Crystal	Symmetry	Case	Method	Remark	E_surf [J/m2]
ScHfCo₂	P4/mmm	(110) face, t_film = 8.8 Å	r2SCAN meta-GGA	-	2.13
eta-Ti₃N₂	-	(11-20) face, t_film = 6.0 Å	GGA-PBEsol	-	2.90
Zr₂RuGa₃	P6₃/mmc	(10-10) face, t_film = 13.5 Å	r2SCAN meta-GGA	-	1.58
Cu₆InSn	P-6m2	(11-20) face, t_film = 5.4 Å	HISS	doubtful: it includes the strain energy of another functional's geometry	1.10
Ga5P2As2Sb	C2	(100) surface, 8.9 Å film	r2SCAN meta-GGA	-	1.06
Cs₂CdGeTe₄	I-42m	(100) face, t_film = 13.5 Å	PET-MAD-S 1.6 (machine-learned potential)	-	0.19
FeCo₅	Cmmm	(010) face, t_film = 21.0 Å	HISS	doubtful: it includes the strain energy of another functional's geometry	1.51
Li₂ZnSiS₄	I-4	(100) face, t_film = 13.8 Å	HISS	doubtful: it includes the strain energy of another functional's geometry	0.61
Cu₃Si	P6₃/mmc	(0001) face, t_film = 10.2 Å	PBEsol+D3(BJ)-ATM	-	2.01
Ti₂GaC	R-3m	(11-20) face, t_film = 4.6 Å	HSE06 hybrid DFT	doubtful: it includes the strain energy of another functional's geometry	2.66
Ti₂VSi₃	Amm2	(010) face, t_film = 5.6 Å	PET-MAD-S 1.6 (machine-learned potential)	-	2.32
Hf₄C₂AsSe	P-6m2	(11-20) face, t_film = 5.1 Å	PET-OMAD-S (machine-learned potential)	-	2.33
YScAgCu	P4mm	(110) face, t_film = 11.9 Å	PET-OMat-S (machine-learned potential)	-	0.94
Sc₃SbSe₂	C2/c	(010) face, t_film = 5.9 Å	HSE06 hybrid DFT	doubtful: it includes the strain energy of another functional's geometry	0.87
CoPt₄Ni₄	I4/mmm	(100) face, t_film = 11.9 Å	EAM (force field)	-	2.77
ordered Mg₀.₈Zn₀.₂In	P4/mmm	(110) face, t_film = 8.9 Å	r2SCAN meta-GGA	-	0.62
Zr2AgIn	P4/mmm	(110) surface, 8.8 Å film	GGA-PBEsol	-	1.58
Rh₄InSe₈	F-43m	(001) face, t_film = 10.5 Å	HSE06 hybrid DFT	doubtful: it includes the strain energy of another functional's geometry	0.34
SnMoO₄	I4₁md	(110) face, t_film = 4.7 Å	r2SCAN meta-GGA	not the ground state; doubtful: it includes the strain energy of another functional's geometry	0.61
Fe₂Pt₂Ni₃	C2/m	(100) face, t_film = 4.1 Å	MACE-MPA-0 (machine-learned potential)	-	2.16
TaWO₄	Pmn2₁	(100) face, t_film = 5.5 Å	GGA-PBEsol	-	1.33
Ti₂MoSb	P4/mmm	(110) face, t_film = 4.8 Å	r2SCAN+SOC	-	1.24
Sr₂AsCl	R-3m	(11-20) face, t_film = 4.5 Å	HSE06 hybrid DFT	-	0.58
ordered GeSe₀.₅Te₀.₅	R3m	(11-20) face, t_film = 8.2 Å	GGA-PBEsol	-	0.33